Simulation summary

A (112̄0) slab of trigonal HgZnSeTe (space group P3m1) (4.3 Å film) was studied in DFT (LDA), where its EA equals 3.28 eV. A (112̄0) slab of trigonal CdHg₂Se₃ (space group P3m1) (6.5 Å film) was studied in DFT-HSE06, where its EA equals 4.18 eV. Within HSE06@PBE, a two-dimensional crystal of 1T-HfS₂ (space group P3̄m1) (1 layer) is found to have an EA of 4.75 eV. A (112̄0) slab of trigonal InAlPAs (space group P3m1) (8.2 Å film) was studied in WC, where its EA equals 3.81 eV.